{"compound": "Ga3AlN4", "space_group": "P-43m, cubic", "system": "(001) in-plane biaxial strain of +1.6%", "method": "PET-MAD-S 1.6+D3(BJ) (machine-learned potential)", "energy relative to the unstrained cell [meV/atom]": 4.774, "mean in-plane stress, positive in tension [GPa]": 4.223}